First-principles data

AlN(10-10) with a single OH on each outermost Al and a single H on each outermost N, recoil ejection of Al from the surface, individual trajectory of aluminum recoiling perpendicularly outward from 3.09 Å below the slab's highest atom, initial kinetic energy 24.74 eV, 4 Al–N bonds to the surface, 0 K, 0.93 nm² cell
functional: r²SCAN molecular dynamics
backward pull on the Al atom 4.11 fs into the trajectory: 6.23 eV/Å
backward pull on the Al atom 8.5 fs into the trajectory: 4.97 eV/Å
backward pull on the Al atom 12.38 fs into the trajectory: 4.72 eV/Å
backward pull on the Al atom 17.34 fs into the trajectory: 5.45 eV/Å
backward pull on the Al atom 22.76 fs into the trajectory: 4.76 eV/Å
backward pull on the Al atom 27.68 fs into the trajectory: 4.44 eV/Å